First-principles data

tetragonal SrLa2ZnO5 in I4/mcm, no. 140 | r2SCAN shifted to the HSE06 gap | static index of refraction (electronic only): 2.01 | high-frequency dielectric constant: 4.04 | refractive index at 589 nm: 2.05 | long-wavelength Δn: 0.028 | Δn at 589 nm: 0.030 | Abbe number: 38
monoclinic Sr2ScF7 in P21/c, no. 14 | r2SCAN shifted to the HSE06 gap | static index of refraction (electronic only): 1.51 | high-frequency dielectric constant: 2.27 | refractive index at 589 nm: 1.51 | long-wavelength Δn: 0.006 | Δn at 589 nm: 0.007 | Abbe number: 98